Simulation summary

ZrO2 [P42/nmc], (100) surface, 3.6 Å film by PBEsol => E$_{vac}$ − E$_{CBM}$ 2.6 eV [lab value: ZrO2 (phase not stated): electron affinity = 2.07 eV]
indium telluride InTe [No. 160], 2D sheet, 2 layers by r2SCAN+D3(BJ) => E$_{vac}$ − E$_{CBM}$ 3.9 eV
lead selenide PbSe [No. 63], 2D sheet, 4 layers by HSE06@PBE => E$_{vac}$ − E$_{CBM}$ 3.4 eV [lab value: PbSe (Fm-3m): electron affinity = 4.2 eV]
LiMnPO$_{4}$(100) surface [No. 82], 7.2 Å film by PBEsol => E$_{vac}$ − E$_{CBM}$ 4.0 eV
gallium aluminum antimonide GaAlSb$_{2}$ [No. 160], (11$\bar{2}$0)-oriented surface, 8.7 Å film by PBE+D3 => E$_{vac}$ − E$_{CBM}$ 4.0 eV
Li4GeSiS6 [Cm], (010) surface, 17.7 Å film by PBEsol => E$_{vac}$ − E$_{CBM}$ 3.6 eV
SnGeO$_{4}$(010) surface [No. 65], 6.6 Å film by PBEsol => E$_{vac}$ − E$_{CBM}$ 6.4 eV
cadmium sulfide CdS, film with its surfaces parallel to the (11$\bar{2}$0) planes, about 8 Å thick, with Se for the outermost S by LDA => E$_{vac}$ − E$_{CBM}$ 4.6 eV